LAK predicts that BaAl2HfO6 in P4/mmm has a directionally averaged hole effective mass (harmonic mean) of 2.107 m₀.
PBEsol predicts that Na₄HClBr₂ in #10 has a polycrystalline transverse sound velocity of 2.179 km/s and an elastic Debye temperature θ_D of 255.3 K.